At the r²SCAN + T-matrix and Boltzmann transport level, interstitial Ti in zinc-blende GaAs (space group F-43m) (charge +1, 3 unpaired electrons, no free-carrier scattering) (remark: this method missed its lab check on dopants that give free carriers; the defect's scattering is probably a little low; leaves out scattering by the defect's spin or reorientation) shows a phonon thermal conductivity at 300 K and a defect density of 1 × 10¹⁷ cm⁻³ of 42.5 W m-1 K-1, a phonon heat conductivity for 1 × 10¹⁸ defects per cubic centimetre at 300 K of 42.3 W m-1 K-1, a lattice thermal conductivity at 300 K for a defect concentration of 1 × 10¹⁹ cm⁻³ of 39.8 W m-1 K-1, a lattice thermal conductivity κ_L (300 K, 1e20 defects/cm³) of 28.1 W m-1 K-1 and a lattice thermal conductivity at 300 K for a defect concentration of 1 × 10²¹ cm⁻³ of 12.8 W m-1 K-1.

According to LC-ωPBE-D3(BJ)/SMD//B3LYP-D4, the aqueous cleavage of the Ti-N bond of Ti(OOH)(OH)2-NHTi(OH)3 (a cluster model of titanium nitride in peroxide) by HF2⁻ (pathway with the entering group first bound to the metal, at 1 M etchant with 3 more explicit waters) (remark: this method missed its lab check; a structure keeps a stray imaginary mode; rough, as its top isn't a saddle; the metal has fewer neighbors than in many solids, so may react far more easily than its film; the metal may hold too few waters; ωB97M-V's barriers on metals are below measured ones; forms with a further bridge, which can be much lower, were left out) has a ΔG‡(25 °C, largest rise from reactants or any earlier minimum) of 27.3 kJ mol⁻¹ and a common logarithm of the transition-state theory (TST) rate per bond per second in 1 molar etchant at 25 °C of 8.0.

According to transition-state theory on r²SCAN+rVV10, the etch step CCl4(g) → CCl3 (on 1 Si) + Cl (on 1 Si) (CCl4 breaking its C-Cl bond) on bare Si(111), with adatoms and rest atoms (2×2) (1.54 nm² cell) (remark: not checked against measurements) has a log10 of the rate per empty site in s⁻¹ for gas-phase reactant at 1 Torr crossing the barrier at 600 °C of 4.2, a log10 of the rate constant (s⁻¹) from the adsorbed state at 25 °C of 9.2, a log10 of the rate constant (s⁻¹) from the adsorbed state at 250 °C of 10.6 and a log10 of the rate constant (s⁻¹) from the adsorbed state at 600 °C of 11.4.

According to ωB97M-V//ωB97X-D3(BJ), the gas-phase protolysis Nb(CH3)3Cl2 + HCOOH → Nb(HCOO)(CH3)3Cl + HCl has an Eckart transmission coefficient for the highest-energy transition state at 100 °C of 1, an Eckart transmission coefficient for the highest-energy transition state at 200 °C of 1, an Eckart transmission coefficient for the highest-energy transition state at 300 °C of 1 and an Eckart transmission coefficient for the highest-energy transition state at 400 °C of 1.

According to GGA-PBEsol, the band of the O-H stretch of OH bonded to three Y (one mode per cell) at the reacting site before the step O-H* + SiMe3(NMe2) → O-SiMe3* + HNMe2 on hydroxylated cubic bixbyite Y₂O₃(111) at a bridging OH coverage of 3.1 per nm² (1.9 nm² surface cell) (remark: not checked against measurements; rough, from few k-points) has an in-plane IR intensity per cell (x + y) of 0.1 km/mol.

According to HSE06 ΔSCF on r²SCAN geometries, a strontium–nitrogen defect pair (Sr_{Hf}–N_{O}) in monoclinic HfO₂ (space group No. 14) (charge -1, on the O site with 3 Hf at 2.04 to 2.14 Å, atom: N with 1 O at 1.54 Å, 3 Hf at 2.05 to 2.56 Å and 1 Sr at 2.68 Å, part of the defect) (remark: such values missed their lab check) has a ΔE_B(N 1s) relative to N_O (q = -1) of 2.70 eV.

According to rev-vdW-DF2, a single Hf-for-Si substitution in the top atomic plane of the Si/Ti-terminated C54-TiSi₂(131) slab (unit cell with a < b < c) (remark: this method missed its lab check on pure metals) has a substitution energy of Hf for Si relative to bulk Hf and bulk Si of 1.15 eV and a solute segregation energy (zero at the corresponding site 4.6 Å deep, negative where this site is more stable) of -0.05 eV.

According to r²SCAN+rVV10 on rescaled rev-vdW-DF2 geometries, outward hopping of atomic H at the Pd(111) facet (H coverage 10.1 nm⁻² (6 per cell), least strongly bound atom, lowest-energy site at depth 2.15–4.3 Å → lowest-energy subsurface site at depth ≤ 2.15 Å, others stay on the surface) (remark: not checked against measurements) has an overall activation barrier E_a (not ZPE-corrected) of 0.14 eV.

According to r²SCAN+rVV10, the reaction Si-N + CH3OH → Si-OCH3 + H-N of one molecule with one Si-N bond in amorphous phase of Si₂N₂O (product state of a bond of 1.69 Å taken as typical, attacked Si having 1 O and 3 N neighbours, leaving N having 3 Si neighbours at 90° and 156° from the bond) (remark: a learned potential made the glass; other bonds change too; the attacked bond doesn't fully break) has a Bader effective charge of the Si being attacked of 3.15 e, a Bader charge on the leaving N atom of -2.06 e, a Bader charge q of the O from the incoming molecule of -1.41 e and a net atomic charge of the transferred H from Bader analysis of 0.47 e.

At the optB88-vdW//rev-vdW-DF2 level, the reaction N₂H₄* + F* → NH₂NH* + HF* on Ru(0001) precovered with 11.8 F per nm² (supercell area of 1.02 nm²) (remark: the same calculation in rev-vdW-DF2 missed its lab check on clean surfaces' barriers) shows an E_TS − E_IS, with the reactants adsorbed separately as the initial state of 1.08 eV.

According to binary-encounter-Bethe (BEB) theory on G0W0 levels//ωB97X-D3(BJ), gaseous AlMe2(SiH3) (name: dimethyl(silyl)aluminium) (remark: not checked against measurements) has a peak position of the electron-impact ionization cross section of 61 eV.

According to harmonic transition-state theory on rev-vdW-DF2, the reaction Rh(acac)(CO)2* → Rh(CH3C(O)CHC(CH2)O)(CO)2* + H* on Rh(100) (acac: acetylacetonate) (remark: this method missed its lab check on barriers) has a log10 k_f(200 °C) in s⁻¹ of 9.2, a log10 k_f(300 °C) in s⁻¹ of 9.9, a log10 k_f(400 °C) in s⁻¹ of 10.5, a log10 of the reverse rate constant in s⁻¹ at 300 °C, per site at unit coverages of 7.6 and a log10 of the reaction probability per gas-surface collision at 300 °C of 0.0.

According to DD-r²SCAN, a vacancy–indium defect pair (V_{Zn}–In_{Zn}) in zincite (ZnO) (total spin moment of 2 μB in the +1 charge state and 1 μB in the 0 charge state) has a transition level ε(+/0) measured from the VBM of 0.96 eV and a transition level ε(+/0) measured down from the CBM of 2.39 eV.

According to optB88-vdW on rev-vdW-DF2 geometries, an ordered monolayer of the phosphonic acid C8H19O3P (R-PO(OH)2 → RPO3H* + ½ H2, R = octyl) on bare θ-TaN(0001), ending in Ta (4.48 molecules per nm², 1 per cell) (remark: this kind of calculation missed its lab check; such changes were mostly too negative; noisy by about 0.05 eV) has a work function change upon coating of -3.46 eV.

At the HSE level, a hydrogen–tellurium defect pair (Hᵢ–Te_{As}) in zinc-blende AlAs (space group No. 216) (most favourable atomic arrangement for each defect charge) (remark: not checked against measurements) shows an Ω_rel at q = 0 of 11.9 Å³, a rate of change of formation energy with (001) in-plane biaxial tensile strain at charge 0 of -59 meV/% and a strain derivative of the defect formation energy under uniaxial tension along [110], charge state 0 of -29 meV/%.

At the ωB97M-V/SMD//B3LYP-D4 level, NH₂OH-induced Mo-O bond rupture in the MoO₂(OH)-OMoO₂OH cluster model of MoO₃ in aqueous media with the reagent's O as the donor atom (pathway with the entering group first bound to the metal, at 1 M etchant with 3 more explicit waters) (remark: this method missed its lab check; includes the metal's uptake of water; the metal may hold too few waters; forms with a further bridge, which can be much lower, were left out) shows a ΔG of the reactant complex vs. separated reactants (25 °C) of -28.2 kJ mol⁻¹, a ΔG‡(TS1) vs. separated reactants (Mo–O formation + H transfer, 25 °C) of -7.6 kJ mol⁻¹, a ΔG of the intermediate vs. separated reactants (bond intact, new ligand other than H2O on the metal, 25 °C) of -31.7 kJ mol⁻¹, a ΔG‡(TS2) with respect to the separated reactants for Mo–O bond scission at 25 °C of 3.6 kJ mol⁻¹ and a relative Gibbs energy of the post-reaction complex (25 °C, separated reactants as zero) of -9.2 kJ mol⁻¹.